Computed values

[rVV10] ordered In0.5Ga0.5S0.75Te0.25 [No. 8]: bulk modulus = 30 GPa
[PBEsol] Ca4MgTe5 [No. 71]: bulk modulus = 42 GPa
[PBEsol] Lu2BiSbO8 [No. 5]: bulk modulus = 152 GPa
[BEEF-vdW] Ca2MgTe2S [Immm]: bulk modulus = 41 GPa
[PBEsol] Ir2CuAl [No. 123]: bulk modulus = 257 GPa
[PBEsol] ordered Ba0.5Sr0.25Ca0.25O [No. 10]: bulk modulus = 87 GPa
[PBEsol] ordered Hg0.2Zn0.8Se0.8Te0.2 [No. 44]: bulk modulus = 59 GPa
[HSE06] Ti6ZnAs2 [No. 189]: bulk modulus = 145 GPa
[HSE06] CaLaCuGa [No. 216]: bulk modulus = 48 GPa
[PBEsol] Sn2GeSTe2 [No. 156]: bulk modulus = 43 GPa
[PBEsol] Nb6RuAlC4 [No. 187]: bulk modulus = 235 GPa
[PBEsol] CsRbSe2 [Pmc21]: bulk modulus = 14 GPa
[PET-OMAD-S (machine-learned potential)] SrAl4 [No. 139]: bulk modulus = 51 GPa
[LDA] beta-SnTe: bulk modulus = 51 GPa; vs experiment: bulk modulus 43.5 GPa (cubic, 300 K)
[MACE-MPA-0 (machine-learned potential)] Sc2InS [No. 160]: bulk modulus = 67 GPa
[PBEsol] Ba2PtH4 [No. 139]: bulk modulus = 39 GPa
[PBEsol] ZnTaPt2 [No. 25]: bulk modulus = 227 GPa
[PBEsol] Y2Cu3Zn [No. 8]: bulk modulus = 90 GPa
[HSE06] HfV2C2 [No. 166]: bulk modulus = 241 GPa
[PBEsol] ordered ZnSe0.5Te0.5 [No. 156]: bulk modulus = 56 GPa
[PBEsol] LiYAg2P2 [No. 164]: bulk modulus = 90 GPa
[PET-OMat-S (machine-learned potential)] Ag4CuSi [No. 123]: bulk modulus = 82 GPa
[PET-OMat-S (machine-learned potential)] Fe2CrCSn [No. 123]: bulk modulus = 129 GPa
[PET-OMat-S (machine-learned potential)] BaMgAu2 [R-3m]: bulk modulus = 42 GPa